{"compound": "AcNiSn2", "space_group": "Cmcm", "method": "DFT (r2SCAN)", "density [g/cm³]": 8.72, "cohesive energy [eV/atom]": 4.34, "states at Fermi level [per eV per atom]": 0.452}
{"compound": "NiPt3Be2", "space_group": "Cmcm", "method": "DFT (r2SCAN)", "density [g/cm³]": 15.26, "cohesive energy [eV/atom]": 5.38, "states at Fermi level [per eV per atom]": 0.52}